[r2SCAN+rVV10] TlLaSe2 (thallium lanthanum selenide) (R-3m, no. 166): shear modulus = 21.5 GPa, Young's modulus = 54.9 GPa, Poisson ratio = 0.28, density = 6.57 g/cm³, hydrostatic bulk modulus = 41.0 GPa, universal anisotropy index = 1.0
[DFT-r2SCAN] Ti-Zn-In-Ga compound TiZnInGa (Pmmm, no. 47): bulk modulus = 104 GPa
[DFT-r2SCAN] CuS2 (C2/m): energy of formation = -0.2 eV/atom
[DFT-r2SCAN] LaIrCuIn5 (Imm2): states at the Fermi level per eV per atom of its element (La 5d) = 0.56, states at the Fermi level per eV per atom of its element (La 4f) = 0.12, states at the Fermi level per eV per atom of its element (Ir 5d) = 0.46, states at the Fermi level per eV per atom of its element (Cu 3d) = 0.088, states at the Fermi level per eV per atom of its element (In 5s) = 0.063, states at the Fermi level per eV per atom of its element (In 5p) = 0.26
[r2SCAN+U shifted to the HSE06 gap] Sc3WO7 (scandium tungsten oxide) (C2221, no. 20): theoretical onset above band gap = 0.43 eV, onset of direct absorption at 10 per μm = 3.86 eV, direct absorption at 589 nm = 0.12 per μm, efficiency of an ideal solar cell 0.5 μm thick by direct absorption = 10.3 %
[r2SCAN+rVV10] C2H4N2O4 (P-1, no. 2): bulk modulus = 16 GPa
[r2SCAN+U] CuNi3O4 (copper nickel oxide) (Cmmm, no. 65): distance to the next valence band of its spin = 1.22 eV
[DFT-r2SCAN] Ca-Ru-Ga compound Ca2RuGa2 (Immm, no. 71): wavelength (dip in reflectance) = 470 nm, reflectance (dip in reflectance) = 49 %
[r2SCAN+rVV10] CsBiCdBr6 (cesium bismuth cadmium bromide) (P312, no. 149): electron mass (in the ab plane) = 1.3 m_e, electron mass (along c) = 1.6 m_e
[DFT-HSE06] NaLi2AgS2 (Ibam): theoretical band gap = 3.5 eV
[DFT-r2SCAN] EuRuGe (europium ruthenium germanide) (P4/nmm, no. 129): unscreened plasma energy of free electrons = 1.93 eV, least unscreened plasma energy over polarisations = 1.71 eV, lowest plasmon = 14.42 eV, sunlight absorbed by an opaque piece = 51 %, daylight through a 10 nm film = 33 %, width of hyperbolic range = 0.00 eV
[DFT-r2SCAN] Hf-Rh-Pd-Au compound HfRhPdAu (Pmmm, no. 47): absorption of a small sphere in water (400 to 700 nm) = 6.3 μm²/μm³, absorption of a small sphere in water (700 to 1350 nm) = 1.5 μm²/μm³
[r2SCAN+rVV10] (HNO3)(XeF2) (Pnma): shear modulus = 7.2 GPa, Young's modulus = 18.7 GPa, Poisson ratio = 0.30, density = 3.46 g/cm³, hydrostatic bulk modulus = 15.6 GPa, universal anisotropy index = 5.0
[r2SCAN+U+rVV10] MnRbAsCl6 (P312, no. 149): electron mass (in the ab plane) = 2.4 m_e, electron mass (along c) = 1.7 m_e
[DFT-r2SCAN] Hf-Nb-Rh compound HfNbRh6 (P-6m2, no. 187): states at the Fermi level per eV per atom of its element (Hf 5d) = 0.85, states at the Fermi level per eV per atom of its element (Nb 4d) = 1.13, states at the Fermi level per eV per atom of its element (Rh 4d) = 0.65
[r2SCAN+rVV10] Pr3OsI3 (praseodymium osmium iodide) (P21/m, no. 11): distance to the next valence band = 0.00 eV
[DFT-r2SCAN] Sr-Au-Ga-Al compound SrAu2GaAl (P4/nmm, no. 129): electrons per atom (filled shells, Au 5d) = 9.6, band centre from the Fermi level (filled shells, Au 5d) = -5.22 eV, electrons per atom (filled shells, Ga 4s) = 1.4, band centre from the Fermi level (filled shells, Ga 4s) = -6.14 eV, electrons per atom (filled shells, Ga 4p) = 2.4, band centre from the Fermi level (filled shells, Ga 4p) = -2.98 eV
[r2SCAN+rVV10] AmIF (P4/nmm, no. 129): energy above hull = 0.0 meV/atom, cohesive energy = 4.45 eV/atom, density = 8.48 g/cm³, formation energy with spin-orbit coupling = -2.711 eV/atom
[DFT-r2SCAN] Cr3NiAs4 (P2/m): elastic constant (C46) = -0.7 GPa
[DFT-HSE06] KNa2NpO5 (potassium sodium neptunium oxide) (Immm, no. 71): theoretical least direct gap = 3.24 eV, theoretical band gap with spin-orbit coupling = 2.66 eV, theoretical least direct gap with spin-orbit coupling = 2.82 eV
[DFT-HSE06] Ra2LuPuO6 (radium lutetium plutonium oxide) (Fm-3m, no. 225): theoretical least direct gap = 3.02 eV
[DFT-r2SCAN] Co2Ca2SiC (Immm, no. 71) (remark: metallic, and in good metals electrons carry most of the heat): bulk over shear modulus = 2.15, longitudinal sound speed = 6.41 km/s, transverse sound speed = 3.43 km/s, mean sound speed = 3.83 km/s, Debye temperature = 445 K, minimum lattice thermal conductivity = 1.1 W/(m K)
[DFT-r2SCAN] Pd-Au-Al compound Pd8AuAl2 (C2/m, no. 12): elastic constant (C44) = 64.8 GPa, elastic constant (C55) = 31.3 GPa, elastic constant (C66) = 75.2 GPa, elastic constant (C15) = -16.7 GPa, elastic constant (C25) = 9.7 GPa, elastic constant (C35) = 10.8 GPa
[r2SCAN+rVV10] Ag2Ba2AsP (P-6m2, no. 187): shear modulus = 35.6 GPa, Young's modulus = 88.1 GPa, Poisson ratio = 0.24, density = 6.22 g/cm³, hydrostatic bulk modulus = 54.3 GPa, universal anisotropy index = 0.20